Cs2LiRhCl6 (P-3m1)
functional: G0W0 with the Bethe-Salpeter equation (from r²SCAN)
lowest zero-momentum exciton energy E_X (G0W0/BSE): 1.91 eV
binding energy E_b of the lowest singlet exciton (G₀W₀ bands): 2.32 eV

BaSiB2O6 (P1)
functional: G0W0 with the Bethe-Salpeter equation (from r²SCAN)
lowest zero-momentum exciton energy E_X (G0W0/BSE): 8.16 eV
computed E_b of the optical-gap exciton: 0.89 eV

Sr4Ti3O10 (I4/mmm, #139)
functional: G0W0 with the Bethe-Salpeter equation (from r²SCAN)
lowest zero-momentum exciton energy E_X (G0W0/BSE): 3.80 eV
binding energy E_b of the lowest singlet exciton (G₀W₀ bands): 0.30 eV

K2AgAuCl6 (C2/m, #12)
functional: G0W0 with the Wannier-Mott model (from r²SCAN)
lowest zero-momentum exciton energy E_X (G0W0/BSE): 0.99 eV